When the 14 non-hydroxyl O atoms (those within 4 Å of the defect) at interstitial H (charge -1; as a hydroxyl; nearest metals Ga at 2.4 Å, Zn at 2.6 Å, In at 2.8 Å, Ga at 3.1 Å and Zn at 3.3 Å) in InGaZnO4 with an amorphous structure is calculated with r²SCAN (remark: not checked against measurements; a learned potential made the glass; metals trap two of the electrons, and in HSE06 such forms are almost never as stable as charge +1; includes a lasting rearrangement of the glass; without the cell's charged background, about 0.2 eV higher per unit of positive charge), the site-averaged initial-state O 1s CLBE shift relative to the same sites without the defect is -0.06 eV.
We ran r2SCAN on r2SCAN+rVV10 geometries on a surface O atom (bonded to H and Si, and to Hf of the adsorbate; donating an H bond to N; level with the adsorbate-free surface's top heavy atom) beside the adsorbed product of the step O-Hf(C5H5)(NMe2)2* + O3 → O-Hf(NMe2)2(C5H5O3)* (earlier: HfCp(NMe2)3 binds at O-H and loses NMe2 as HNMe2) on α-cristobalite SiO2(101) surface with 4.9 single silanol groups per nm² (adsorbate coverage of 0.61 per nm²) (remark: the product may have lower forms) and found that its O Bader charge (ground state) is -1.50 e and its final-state Bader charge of O, including the core-hole charge is -0.91 e.
When a Zn atom (bonded to 4 O; 3.38 Å from the defect) at interstitial H (charge -1; as a hydroxyl; nearest metals Zn at 2.3 Å, In at 2.5 Å, In at 2.6 Å, In at 2.8 Å and In at 2.8 Å) in amorphous InZnO_x (In/Zn = 1/1) is calculated with r²SCAN (remark: such values missed their lab check; a learned potential made the glass; metals trap two of the electrons, and in HSE06 such forms are almost never as stable as charge +1; includes a lasting rearrangement of the glass), the ⁶⁷Zn C_Q is 27.2 MHz and the quadrupole asymmetry parameter η is 0.40.
When an O atom (neighbours Ga at 1.82 Å (which has 4 O), Ga at 1.83 Å (4 O), In at 2.20 Å (6 O)) in amorphous 4:2:3 indium-gallium-zinc oxide (non-defective cell, melt-quench realization 3) is calculated with r²SCAN (remark: not checked against measurements; a learned potential made the glass), the initial-state O 1s core-level binding energy shift relative to the O average in the defect-free film is -0.41 eV.
When a polar o-phase (Pca21) HfO2 (101) film with 8 layers of metal ions and vacuum on both sides (polar c axis, coverage of 1 NH3 per 36 Å² on each face) is calculated with r2SCAN on r2SCAN+rVV10 geometries (remark: not checked against measurements), the polymorph energy of the bulk from which the slab was cut, measured from the monoclinic (P21/c) bulk is 61.7 meV per cation.
When Al on the Ni site at the (011) twin boundary in MnP-type NiSi (solute coverage of 1.51 nm⁻²) is calculated with PBEsol + Landauer transport (remark: the same calculation in r2SCAN missed its lab check on pure metals' clean boundaries; may not be converged), the solute-induced increase in specific grain boundary resistance is -0.020 fΩ m², the area-normalized resistance is 1.76 fΩ m², the mean probability of electron backscattering at the interface is 50.1 % and the Landauer conductance divided by cross-sectional area is 0.2844 ×10¹⁵ S/m².
When N on C's site next to a vacancy of C in 4H-SiC (P63mc) (in its lowest form at each charge) is calculated with HSE (remark: a charge isn't stable at this strain; not checked against measurements), the formation energy at +2% (001) biaxial strain relative to the unstrained crystal, q = 0 is 509 meV.
We ran ωB97M(2)//PBE0-D3(BJ) on the gas-phase reaction SeH(NEtMe) → SeH(NHMe) + C2H4 (remark: not checked against measurements) and found that its 298 K reaction enthalpy is 89.6 kJ/mol.